Simulation summary

r2SCAN+rVV10//PBE0-D3(BJ) run on gas-phase reaction CH3CHCCCH2 → CH3CCCCH + H2 (remark: the same calculation in ωB97M-V missed its lab check on main-group barriers) finished: activation enthalpy ΔH‡ at 298 K, one step = 321.5 kJ mol⁻¹
HSE06+rVV10 on r2SCAN+rVV10 geometries run on one Na atom on free-standing monolayer 1T-PtSe2 with one Pt vacancy (remark: the same calculation in r2SCAN+rVV10 missed its lab check; a much deeper state that heals the lattice may be missing) finished: maximum binding energy over all sites, relative to the free atom (positive = bound) = 2.58 eV, relative energy of the deepest site (zero: adatom on pristine sheet) = -0.97 eV